orthorhombic YF3 (Pnma), C on Y's site, in the growth that favours it most, with chemical potentials relative to the elements of 0 eV for C and -10.45 eV for Y / r²SCAN with HSE06 band edges (remark: not checked against measurements) / defect formation energy ΔHD,q (q = +1, EF = EV) 0.74 eV / defect formation energy ΔHD,q (q = 0, EF = EV) 5.84 eV / defect formation energy ΔHD,q (q = -1, EF = EV) 10.44 eV / defect formation energy ΔHD,q (q = -2, EF = EV) 16.47 eV / defect formation energy with EF halfway between the VBM and CBM 5.32 eV
the reaction HCOOH* → COOH* + H* on Ir(211) precovered with 1.8 CH2CHCH2 per nm², 1.09 nm² cell / harmonic transition-state theory on optB88-vdW//rev-vdW-DF2 (remark: the same calculation in rev-vdW-DF2 missed its lab check on clean surfaces' barriers; any barrier to entering the layer is left out) / common logarithm of the reaction probability per surface collision from the gas phase at 300 °C, layer blocking not included 0.0